Within GGA-PBE, GeSiO4(1 0 0) surface (space group No. 113) (film thickness 4.3 Å) (remark: doubtful: it includes the strain energy of another functional's geometry) is found to have a surface energy of 0.90 J/m2.

A (110) film of MoNi (about 11 Å thick ({100} on the underlying cubic axes), with Pt for the outermost Ni) was studied in GGA-PBEsol, where its D(E) averaged from about 0.2 eV below to about 0.2 eV above E_F equals 1.050 states/eV per atom.

The (111) surface of cubic Ag2O (space group Pn-3m) (5.4 Å film) was studied in GGA-PBEsol, where its valence band maximum below the vacuum level equals 5.41 eV.

ScTi3N4 (space group R-3m) was studied in PET-OMat-S (machine-learned potential), where its c44 equals 173.9 GPa.

Within GGA-PBEsol, the (11-20) surface of RuPdSi4 (space group R-3m) (6.1 Å film) is found to have a D(E) averaged from about 0.2 eV below to about 0.2 eV above E_F of 0.443 states/eV per atom.

Within LDA (VWN), Bi_Sn (6-fold site) in Pt2Sn3 (space group No. 194) (with 16.7% bismuth) (remark: doubtful) is found to have a D(E) averaged from about 0.4 eV below to about 0.4 eV above E_F of 0.390 states/eV per atom.

HfTaNbC3 (space group Imm2) was studied in r²SCAN, where its unit cell dimension a equals 3.197 Å, its b-axis lattice constant equals 4.524 Å and its unit cell dimension c equals 9.592 Å.

Experiment gives bulk ZnTe (F-43m) a band gap of 2.28 eV (298 K). ZnTe(1 1 0) surface (film thickness 8.6 Å) was studied in GGA-PBE, where its calculated smallest valence-to-conduction band gap at the same k-point equals 1.971 eV.

Within PBE+D3(BJ), I_Se (site 2 of 3) in Hf2Se3Te (space group No. 156) (substituted fraction x = 1/12) is found to have a D(E) averaged from about 0.4 eV below to about 0.4 eV above E_F of 0.252 states/eV per atom.

Within GGA-PBEsol, neutral N_i in Ge3Si3N8 (space group No. 146) (supercell size: 28 atoms, reference: pure elements) (remark: doubtful) is found to have a defect formation enthalpy ΔH_f of 3.49 eV.

Within PET-OMat-S (machine-learned potential), Sn2Si4C5Ge (space group No. 8) is found to have a Debye temperature Θ_D from the average sound velocity of 628.1 K.

Within DFT-LDA, SnSiO4(1 0 0) surface (space group No. 113) (film thickness 8.9 Å) is found to have an E_vac − E_CBM of 5.96 eV.